{"formula": "H-saturated Ge(100)-2×1 (two H per dimer, one on each Ge)", "case": "band of the antisymmetric Mo-O stretch of O bonded to Mo (one mode per cell) at the reacting site after the step Ge-H* + MoO2Cl2 → Ge-MoO2Cl* + HCl, A_cell = 1.3 nm²", "xc": "GGA-PBEsol", "remark": "the product may have lower forms", "harmonic wavenumber [cm-1]": 964}
{"formula": "low quartz (silica)", "case": "C-H pair (C_O–H_i), total spin moment of 0 μB in the +1 charge state and 1 μB in the 0 charge state", "xc": "DD-r2SCAN", "E(0/1+) - E_VBM [eV]": 3.07, "E_CBM - E(0/1+) [eV]": 7.51}
{"formula": "4H-silicon carbide", "sg": "P63mc", "case": "B-vacancy pair (B_C–V_C), 4H polytype, charge 0, spin 1/2, on the quasi-cubic site of C and the quasi-cubic site of C, about C1 symmetry, nucleus: B with 4 Si at 1.92 to 1.96 Å, part of the defect, 3.53 Å from the atom with the most spin", "xc": "PBEsol on HSE06 geometries", "¹¹B Fermi contact term A_iso [MHz]": -1.06, "¹¹B anisotropic hyperfine constant b (A∥ = a + 2b) [MHz]": 0.96, "¹¹B nuclear quadrupole coupling eQV_zz/h [MHz]": 0.72, "Voronoi spin population of the atom [electrons]": 0.008}
{"formula": "pseudomorphic Co overlayer on Cu(100)", "case": "2 ML coverage", "xc": "r2SCAN+rVV10", "work function (WF) [eV]": 4.46, "shortest adlayer–Cu(substrate) interatomic distance, first adlayer [Å]": 2.53, "Bader charge per atom in the first layer [e]": 0.04, "absolute value of the Hirshfeld-projected spin moment per atom, top layer [μ_B]": 1.95, "top-layer d-band center, εd − EF [eV]": -1.64}
{"formula": "free-standing (001) slab of polar orthorhombic (Pca21) HfO2 with 4 cation layers", "case": "without surface passivation, polar axis along [001], surfaces designated by the film's polarization as cut", "xc": "r2SCAN+rVV10", "remark": "not checked against measurements", "parent-crystal ΔE vs. bulk monoclinic (P21/c) [meV per cation]": 44.8}
{"formula": "a-Al2O3-coated a-In3GaZn2O8", "case": "In atom (bonded to 3 O at 2.11 to 2.21 Å and 1 Ga at 2.71 Å; 1.6 Å from the defect's centre; 1.0 Å into the amorphous In3GaZn2O8 from the interface) at an O vacancy (charge 0; 0.1 Å into the amorphous In3GaZn2O8 from the interface) in a stack", "xc": "HSE06 ΔSCF", "remark": "atoms' shifts narrowly missed their lab check; one small model of the interface; not converged with the cell's size", "ΔEB(In 3d) relative to the same atom in the defect-free system [eV]": -0.13}
{"formula": "amorphous oxide with a metal composition of In:Ga:Zn = 2:3:1", "case": "Ga atom (bonded to 5 O; 2.43 Å from the defect) at an O vacancy holding two H (charge +2; as one H on metal and a hydroxyl; the missing O was bonded to 1 In and 2 Ga; nearest metals Ga at 2.0 Å, In at 2.0 Å, Ga at 2.5 Å, Zn at 3.5 Å and Ga at 3.5 Å)", "xc": "HSE06 on r2SCAN geometries", "remark": "such values missed their lab check; a learned potential made the glass", "quadrupole interaction constant C_Q of the ⁷¹Ga nucleus [MHz]": 17.9}
{"formula": "(100) LiF surface", "case": "reaction Li* + F* + SiH4(g) → LiH* + SiH3F(g) at a top Li atom (originally bonded to 5 F), A = 1.18 nm² per surface cell", "xc": "RPBE//r2SCAN+rVV10", "remark": "not checked against measurements", "reaction energy for uptake of the ligand [eV]": 1.40}
{"formula": "copper", "sg": "Fm-3m", "case": "(111) cleavage through a layer of substitutional Mn on Cu sites, Mn areal density 4.52 nm⁻², i.e. 1 per 4 in-plane primitive cells, uncharged cell, interlayer spacing 2.06 Å at the cut", "xc": "r²SCAN", "remark": "not checked against measurements", "relaxed cleavage energy (sum over both faces) [J m-2]": 2.99}
{"formula": "CH3 adsorbed on Al-terminated Al3Ti(110)", "xc": "detailed balance with unit sticking on RPBE//rev-vdW-DF2", "remark": "the same calculation in rev-vdW-DF2 missed its lab check on binding energies", "log10 k_des (s⁻¹) at 200 °C": -0.8, "log10 k_des (s⁻¹) at 300 °C": 2.0, "log10 k_des (s⁻¹) at 400 °C": 3.9}
{"formula": "wet-chemical oxidation by aqueous HO2⁻ of the Si-Si bond of SiF2-Si on a Si(100)-like edge of a 10-atom Si cage cluster passivated with H", "case": "3 additional explicit water molecules, 1 M etchant, stepwise oxidation", "xc": "ωB97M-V/SMD//B3LYP-D4", "remark": "this method missed its lab check; rough, as its top isn't a saddle", "in vacuo electronic energy contribution to the free energy of activation at 25 °C [kJ mol⁻¹]": -90.6, "implicit-solvent correction to the activation free energy at 25 °C [kJ mol⁻¹]": 54.2, "ZPE contribution to ΔG‡ at 25 °C [kJ mol⁻¹]": 6.4, "thermal enthalpy correction to ΔG‡ (excluding ZPE) at 25 °C [kJ mol⁻¹]": 0.4, "entropic barrier −TΔS‡ at 25 °C [kJ mol⁻¹]": 55.4}
{"formula": "amorphous oxide with a metal composition of In:Ga:Zn = 5:1:6", "case": "Zn atom (bonded to 4 O; 3.35 Å from the defect) at an O vacancy (charge 0; the missing O was bonded to 1 In, 1 Ga and 1 Zn; nearest metals Zn at 1.5 Å, Ga at 1.7 Å, In at 2.7 Å, Zn at 3.2 Å and Zn at 3.4 Å)", "xc": "LAK on r2SCAN geometries", "remark": "such values missed their lab check; a learned potential made the glass; it may ionize in a larger cell", "⁶⁷Zn NMR quadrupolar coupling parameter C_Q [MHz]": 22.3}
{"formula": "ordered Ga0.125Al0.875N", "sg": "Cm", "case": "interstitial B, ordered alloy", "xc": "r2SCAN with HSE06 band edges", "remark": "a lower state may be missing; an unsure finite-size correction; the host's gap may be too narrow", "E(2+/3+) - E_VBM [eV]": 2.33, "E_CBM - E(2+/3+) [eV]": 2.90}
{"formula": "layered-hexagonal AlN with zero layer buckling imposed", "case": "+3% biaxial strain relative to the wurtzite phase's (0001) plane", "xc": "GGA-PBEsol", "remark": "not checked against measurements", "energy difference from the wurtzite film, E − E_film(wurtzite) [meV per formula unit]": 183.5}
{"formula": "bare amorphous InGaZnO4", "case": "F atom (bonded to 2 Zn of the surface) of reacted F2 (split into F (on Ga and Zn) and F (on Zn)), coverage 0.86 per nm²", "xc": "r2SCAN ΔSCF on r2SCAN+rVV10 geometries", "remark": "its lab check passed, but had no case like this; one small patch, and a learned potential made the glass; other products may be lower", "F 1s binding energy (referenced to the vacuum level of the adsorbate-free surface, calibrated to one measured line) [eV]": 690.20}
{"formula": "the reaction COOH* → CO* + OH* on Al/Ni-terminated NiAl(110)", "xc": "harmonic transition-state theory on r2SCAN+rVV10//rev-vdW-DF2", "remark": "the same calculation in rev-vdW-DF2 missed its lab check on barriers", "log10 of the forward rate constant in s⁻¹ at 200 °C": 7.4, "log10 of the forward rate constant in s⁻¹ at 300 °C": 8.4, "log10 of the forward rate constant in s⁻¹ at 400 °C": 9.1, "log10 of the site-normalized backward rate constant in s⁻¹ at unit coverages, 300 °C": 0.7}
{"formula": "clean GaAs(001)-β2(2×4), strained by +3.0% in its plane", "case": "reaction 2 As (top layer) → As2(g) + a dimer vacancy (desorption of a group V dimer) at the two atoms of one dimer (bare As and bare As), dimer of the uppermost layer, lateral cell area of 2.71 nm²", "xc": "ωB97M-V//r2SCAN+rVV10", "remark": "not checked against measurements; for the first to leave a perfect terrace", "reaction energy with products at infinite separation [eV]": 3.51}
{"formula": "bimolecular oxidative-addition reaction between Co(CO)3(g) and NH3(g) producing CoH(NH2)(CO)3(g)", "xc": "transition-state theory with Eckart tunneling on ωB97M-V//ωB97X-D3(BJ)", "remark": "this method missed its lab check on rates; may be far slower at low pressure", "log10 of the high-pressure-limit rate constant (cm³ molecule⁻¹ s⁻¹) at 100 °C": -25.9, "log10 of the high-pressure-limit rate constant (cm³ molecule⁻¹ s⁻¹) at 200 °C": -23.1, "log10 of the high-pressure-limit rate constant (cm³ molecule⁻¹ s⁻¹) at 300 °C": -21.2, "log10 of the high-pressure-limit rate constant (cm³ molecule⁻¹ s⁻¹) at 400 °C": -19.9}
{"formula": "HfI4 adsorbed on bare C54-TiSi2(001)", "case": "coverage 0.64 per nm², intact", "xc": "r2SCAN+rVV10", "remark": "not checked against measurements; the thin slab distorts; the surface is metastable, as it has a lower form", "adsorption energy (negative if bound) [eV]": -4.85}
{"formula": "gas-phase MgF homolysis to Mg and F", "xc": "CCSD(T)//ωB97X-D3(BJ)", "remark": "not checked against measurements", "bond strength (BDE, 0 K) [eV]": 4.51}
{"formula": "thermal atomic layer deposition of Ru on Ru(10-15) using RuCp2 and HCOOH", "case": "doses: 10 Pa for 2 s then 100 Pa for 10 s, with 5 s purges", "xc": "a mean-field microkinetic model on rev-vdW-DF2 (worse than guessing on published processes)", "remark": "this model missed its lab check; every site acts as a step edge in the model; the precursor already loosens a ligand as it lands; the model has no sink for the precursor's carbon, so any that stays limits growth; no sign that the precursor is stable; the precursor may go on decomposing, so the real window may end far lower; the film may be impure", "upper temperature limit of the ALD window (scanned from 50 to 400 °C) [°C]": 400}
{"formula": "pair of neutral Rb and Y atoms in vacuum", "case": "energies in the center-of-mass system, collision at zero impact parameter, lowest state found", "xc": "scalar-relativistic ωB97M-V", "remark": "not checked against measurements", "minimum approach distance at an energy of 1 eV [Å]": 2.592, "minimum approach distance at an energy of 3 eV [Å]": 2.238, "minimum approach distance at an energy of 10 eV [Å]": 1.871, "minimum approach distance at an energy of 30 eV [Å]": 1.538, "minimum approach distance at an energy of 100 eV [Å]": 1.194, "minimum approach distance at an energy of 300 eV [Å]": 0.902}
{"formula": "reaction Rh(acac)(CO)2* → Rh(CO)2* + acac* on Rh(111) precovered with 3.8 NH per nm²", "case": "1.57 nm² cell, acac: acetylacetonate", "xc": "rev-vdW-DF2", "remark": "this method missed its lab check on clean surfaces' barriers", "forward activation barrier from the adsorbed reactant [eV]": 1.01, "ETS − E(gas-phase reactant) [eV]": -1.82, "ETS(covered) − ETS(clean), both relative to the gas phase [eV]": 0.49}
{"formula": "amorphous GaZnO_x (Ga/Zn = 1/5)", "case": "O atom (bonded to 4 Zn; 3.17 Å from the defect) at interstitial H (charge -1; as H on metal; nearest metals Zn at 1.6 Å, Zn at 2.7 Å, Zn at 2.8 Å, Zn at 3.0 Å and Zn at 3.2 Å)", "xc": "r²SCAN", "remark": "such values missed their lab check; a learned potential made the glass; usually not the lowest form at this charge; includes a lasting rearrangement of the glass", "¹⁷O quadrupolar coupling constant C_Q [MHz]": -1.40, "quadrupole asymmetry parameter η": 0.37}
{"formula": "a-Si3N4 with 4.3 NH2/nm² and 4.3 NH/nm²", "case": "surface N atom (bonded to 3 Si; 3.6 Å below the adsorbate-free surface's top heavy atom) beside intact adsorbed Sn(NMe2)4, adsorption density 0.86 nm⁻²", "xc": "PBEsol ΔSCF on r2SCAN+rVV10 geometries", "remark": "its lab check passed, but had no case like this; one small patch, and a learned potential made the glass; the surface is metastable, as it has a lower form; partly dissociated, with a bond stretched by over 18%; a bond of the surface opens", "N 1s binding energy (referenced to the vacuum level of the adsorbate-free surface, calibrated to one measured line) [eV]": 401.34, "ΔBE(N 1s) vs. the substrate peak [eV]": 0.18}
{"formula": "amorphous In-Ga-Zn oxide (In:Ga:Zn = 1:3:2)", "case": "O atom (neighbours Ga at 1.88 Å (which has 4 O), Ga at 1.91 Å (4 O), Zn at 2.00 Å (5 O), In at 2.30 Å (5 O)), defect-free, quenched sample 3, 1 eV broadening, energy scale calibrated to ZnO's measured peak", "xc": "LAK with a full core hole on r2SCAN geometries", "remark": "such values missed their lab check; a learned potential made the glass", "photon energy at which the O K-edge absorption cross section first reaches 0.25 Mb [eV]": 532.89, "O K-edge XAS centroid (528–548 eV) [eV]": 538.79, "O K-edge NEXAFS peak position (1st of 4) [eV]": 534.7, "E_peak (O K-edge XAS, 2nd of 4 peaks) [eV]": 537.2, "O K-edge XANES peak position (peak 3 of 4) [eV]": 544.1, "energy position of peak 4 of 4 in the O K-edge X-ray absorption near-edge structure [eV]": 546.8}
{"formula": "Al adatom on the Al/Sc-terminated L1_2 Al3Sc(100) surface", "case": "most stable termination, unreconstructed", "xc": "GGA-PBEsol", "remark": "the same calculation in r2SCAN missed its lab check on pure metals' adatoms", "diffusion barrier Em [eV]": 0.22, "total activation energy of diffusion (E_form + E_mig), stoichiometric crystal at 300 °C [eV]": 1.50}
{"formula": "BH2* dissociation to BH* + H* at the (110) surface of molybdenum", "xc": "optB88-vdW//rev-vdW-DF2", "remark": "not checked against measurements", "ΔE of reaction with adsorbates at infinite separation [eV]": 0.12}
{"formula": "the gas-phase reaction GaF2(OH) → GaF(OH) + F", "xc": "CCSD(T)//PBE0-D3(BJ)", "remark": "not checked against measurements", "bond dissociation energy at 298 K (as an enthalpy) [kJ mol⁻¹]": 515.9}
{"formula": "Mo((CH3)3CN)* → Mo* + (CH3)3CN* on the Si-terminated Mo5Si3(110) surface", "xc": "rev-vdW-DF2", "remark": "the saddle has no imaginary mode on a rigid slab", "dTS(Mo-N), breaking bond [Å]": 3.45, "net Bader charge on the adsorbate in the activated complex [e]": -0.77, "zero-point vibrational energy correction to the forward reaction barrier [eV]": -0.02}
{"formula": "EtI adsorbed on bare Co(0001)", "case": "adsorbed without dissociation, 1.19/nm²", "xc": "vdW-DF2", "remark": "the same calculation in r2SCAN+rVV10 missed its lab check; at best metastable, as a reacted form is lower in r2SCAN+rVV10", "adsorption energy (negative if bound) [eV]": -0.55}
{"formula": "cation-codoped polar orthorhombic HfO2 containing Al (6.25% of cation sites) and Nb (6.25% of cation sites)", "case": "0 GPa, Hf28Al2Nb2O64 quasirandom supercell, single configuration, single domain, 1-axis on the long axis, 3-axis on the polarization vector as defined from cubic fluorite", "xc": "r2SCAN+rVV10", "remark": "not checked against measurements", "piezoelectric stress constant e33 [C/m²]": -1.57, "piezoelectric stress constant e31 [C/m²]": -2.43, "piezoelectric stress constant e32 [C/m²]": -1.72, "piezoelectric stress constant e15 [C/m²]": -0.41, "piezoelectric stress constant e24 [C/m²]": 0.68}